Q: What does one-shot HSE06 on r2SCAN+rVV10 orbitals and geometries give for a slab model of the orthorhombic Pbcn HfO2 (111) surface (free-standing, 5 cation layers) (reference cell for hkl: 4.9 × 5.7 × 5.2 Å, adsorbate loading per face: 4 H2O per 48 Å²) (remark: the same calculation in r2SCAN+rVV10 missed its lab check; the bare film is only metastable)?
A: The reaction energy per H2O taken up by the bare film (negative if exothermic) is -1.196 eV.

Task: estimate the r2SCAN+rVV10 result for the band of the skeletal bend at C bonded to three C, Pt and Ru (mixed with the C-C stretch of CH2 bonded to C and Ru; rock of CH2 bonded to C and Ru; the highest in wavenumber of 4 such; one mode per cell) at the reacting site after the step Pt(MeCp)Me3 → C9H15Pt* + H* (Pt(MeCp)Me3 dissociates at a C-H bond of the ring's methyl) on Ru(0001) covered by a quarter monolayer of hcp-hollow O in a (2×2) structure (in-plane cell area of 1.0 nm²) (remark: not checked against measurements; the product may have lower forms).
Answer: infrared band strength per cell for out-of-plane polarisation 1.4 km/mol